Calculations on KLiRhF6 (space group P312) with DFT-r2SCAN yield a shortest Rh–F bond length of 1.92 Å, a shortest Li–F bond length of 2.05 Å and a shortest K–F bond length of 2.63 Å.

With DFT-r2SCAN, we obtain for Cs₂Mo₄O₁₃ (caesium tetramolybdate) (space group P-1, triclinic) a shortest Mo–O bond length of 1.69 Å and a shortest Cs–O bond length of 3.01 Å.

Calculations on F₇ThTl₃ (space group Cm, monoclinic) with DFT-r2SCAN yield a shortest Th–F bond length of 2.25 Å and a shortest Tl–F bond length of 2.53 Å.

With r²SCAN+rVV10, we obtain for Tl2SnAs2Se6 (space group P-3) a shortest As–Se bond length of 2.40 Å, a shortest Sn–Se bond length of 2.71 Å and a shortest Tl–Se bond length of 3.25 Å.

Calculations on IrTi₄Zn₃ (space group P4/mmm, tetragonal) with DFT-r2SCAN yield a shortest Ti–Ir bond length of 2.69 Å and a shortest Ti–Zn bond length of 2.69 Å.

Calculations on Rb2K2ZnP2 (space group R-3m) with r²SCAN+rVV10 yield a shortest Zn–P bond length of 2.19 Å, a shortest K–P bond length of 3.39 Å and a shortest Rb–P bond length of 3.41 Å.

With DFT-r2SCAN, we obtain for ZrMo5 (space group C2/m) a distance between nearest molybdenum atoms of 2.66 Å and a shortest Zr–Mo bond length of 2.83 Å.

With DFT-r2SCAN, we obtain for AgF₆Fr₃ (space group C2/m, monoclinic) a shortest Ag–F bond length of 2.09 Å and a shortest Fr–F bond length of 2.90 Å.

With r²SCAN+rVV10, we obtain for AuBr₆CuRb (space group P1, triclinic) a shortest Cu–Br bond length of 2.35 Å, a shortest Au–Br bond length of 2.42 Å and a shortest Rb–Br bond length of 3.43 Å.

Calculations on HfTiZn₁₇ (space group R3m, rhombohedral) with DFT-r2SCAN yield a distance between nearest zinc atoms of 2.44 Å, a shortest Ti–Zn bond length of 2.89 Å and a shortest Hf–Zn bond length of 2.97 Å.

Calculations on Ge₈RhSc₄ (space group Pmm2, orthorhombic) with DFT-r2SCAN yield a shortest Rh–Ge bond length of 2.37 Å, a distance between nearest germanium atoms of 2.52 Å and a shortest Sc–Ge bond length of 2.79 Å.

With r²SCAN+rVV10, we obtain for C20H22Cl2CuN2O2 (space group P-1) a shortest H–C bond length of 1.08 Å, a shortest N–C bond length of 1.29 Å, a shortest C–O bond length of 1.30 Å, a distance between nearest carbon atoms of 1.37 Å, a shortest C–Cl bond length of 1.75 Å and a shortest Cu–O bond length of 1.90 Å.

Calculations on RbBeAs (space group C2/m) with r²SCAN+rVV10 yield a shortest Be–As bond length of 2.21 Å and a shortest Rb–Be bond length of 3.33 Å.

Calculations on EuGe₂Mo₂N (space group P4/mmm, tetragonal) with DFT-r2SCAN yield a shortest Mo–N bond length of 2.08 Å, a distance between nearest germanium atoms of 2.44 Å and a shortest Eu–N bond length of 2.85 Å.

With DFT-r2SCAN, we obtain for O₅Pd₂Pr₂ (space group P4₂/m, tetragonal) a shortest Pd–O bond length of 2.03 Å and a shortest Pr–O bond length of 2.35 Å.

With r²SCAN+rVV10, we obtain for C10H6Cl2N2S2 (space group P-1) a shortest C–H bond length of 1.08 Å, a shortest C–N bond length of 1.30 Å, a distance between nearest carbon atoms of 1.38 Å, a shortest C–S bond length of 1.73 Å and a shortest C–Cl bond length of 1.82 Å.

Calculations on La2NiIr3 (space group R-3m) with DFT-r2SCAN yield a shortest Ni–Ir bond length of 2.64 Å and a shortest La–Ir bond length of 3.06 Å.

Calculations on Na₅PaTe₅ (space group C2/m, monoclinic) with r²SCAN+rVV10 yield a shortest Pa–Te bond length of 2.99 Å and a shortest Na–Te bond length of 3.02 Å.

With r²SCAN+rVV10, we obtain for PdTaTe₅ (space group Cmcm, orthorhombic) a shortest Pd–Te bond length of 2.69 Å and a shortest Ta–Te bond length of 2.83 Å.

Calculations on InMn₂Pd₄Sn (space group R-3m, rhombohedral) with DFT-r2SCAN yield a shortest Mn–Pd bond length of 2.75 Å, a shortest Pd–Sn bond length of 2.75 Å and a shortest Pd–In bond length of 2.77 Å.

Calculations on PtRhW (space group Imm2, orthorhombic) with DFT-r2SCAN yield a shortest Rh–Pt bond length of 2.72 Å and a shortest W–Rh bond length of 2.72 Å.

Calculations on Er₂HoO₆Rb₃ (space group C2/m, monoclinic) with DFT-r2SCAN yield a shortest Er–O bond length of 2.28 Å, a shortest Ho–O bond length of 2.29 Å and a shortest Rb–O bond length of 2.90 Å.

With DFT-r2SCAN, we obtain for Ge₄Pt₃VY₂ (space group P-4m2, tetragonal) a shortest Pt–Ge bond length of 2.45 Å, a shortest V–Ge bond length of 2.54 Å and a shortest Y–Ge bond length of 3.17 Å.

Calculations on V5Rh4Ir (space group P4/mmm) with DFT-r2SCAN yield a shortest V–Rh bond length of 2.63 Å and a shortest V–Ir bond length of 2.65 Å.

Calculations on Hf₂MnPd₉ (space group P4/mmm, tetragonal) with DFT-r2SCAN yield a shortest Hf–Pd bond length of 2.76 Å, a shortest Mn–Pd bond length of 2.79 Å and a distance between nearest palladium atoms of 2.79 Å.

With DFT-r2SCAN, we obtain for CoNi (space group I41/amd) a distance between nearest cobalt atoms of 2.45 Å and a shortest Co–Ni bond length of 2.45 Å.

Calculations on C₇H₇NO₄ (space group Pna2₁, orthorhombic) with r²SCAN+rVV10 yield a shortest H–O bond length of 0.98 Å, a shortest C–H bond length of 1.08 Å, a shortest O–N bond length of 1.23 Å, a shortest C–O bond length of 1.36 Å and a distance between nearest carbon atoms of 1.38 Å.

With DFT-r2SCAN, we obtain for NaO₆OsPb₂ (space group P2₁/c, monoclinic) a shortest Os–O bond length of 1.88 Å, a shortest Na–O bond length of 2.33 Å and a shortest Pb–O bond length of 2.39 Å.

Calculations on Co₂InTi₂ (space group Immm, orthorhombic) with DFT-r2SCAN yield a distance between nearest cobalt atoms of 2.17 Å, a shortest Ti–Co bond length of 2.47 Å and a shortest Co–In bond length of 2.62 Å.

Calculations on AlOSc₃ (space group Pm-3m, cubic) with DFT-r2SCAN yield a shortest Sc–O bond length of 2.19 Å and a shortest Sc–Al bond length of 3.09 Å.

With DFT-r2SCAN, we obtain for Al₃PtY₂ (space group P6₃/mmc, hexagonal) a shortest Pt–Al bond length of 2.70 Å and a shortest Y–Al bond length of 3.17 Å.

Calculations on Zn (space group R-3m) with DFT-r2SCAN yield a distance between nearest zinc atoms of 2.59 Å.